Computed values

Mg$_{2}$Ta$_{2}$O$_{7}$ [Fd$\bar{3}$m] / PBEsol / enthalpy of formation -2.76 eV atom⁻¹
Hf$_{2}$O$_{3}$ [C2/m] / PBEsol / enthalpy of formation -2.91 eV atom⁻¹